First-principles data

Q: What does DFT-r2SCAN give for Ba2Sc2Mg15 [R-3m]?
A: The net moment is 0.09 μB per atom.

Q: What does DFT-r2SCAN give for LaNiZn [P-62m]?
A: The quadrupole coupling size (Zn) is 7.06 MHz and the highest NQR line (Zn) is 2.06 MHz.

Q: What does DFT-r2SCAN give for LaScZrIr2 [I-4m2]?
A: The permittivity at 633 nm (ε1) is 3.1 and the permittivity at 633 nm (ε2) is 20.

Task: estimate the DFT-r2SCAN result for TaNiRh2 [P4/mmm].
Answer: states at Fermi level with spin-orbit coupling 0.38 per eV per atom and cohesive energy with spin-orbit coupling 6.20 eV/atom